Simulation summary

1. K3CmSb2O6 (space group P-3m1): DFT (r2SCAN) occupation n_5s per Sb atom 1.3, centre of gravity of the occupied Sb 5s states with respect to the top of the valence band -6.88 eV, occupation n_5p per Sb atom 1.8, centre of gravity of the occupied Sb 5p states with respect to the top of the valence band -3.57 eV, occupation n_2p per O atom 5.0, centre of gravity of the occupied O 2p states with respect to the top of the valence band -2.64 eV
2. AuClF2 (space group Pnna): r2SCAN+rVV10 shifted to the HSE06 gap n_a(589 nm) 2.00, index of refraction along b at a wavelength of 589 nm 1.98, refractive index n_c at 589 nm 2.32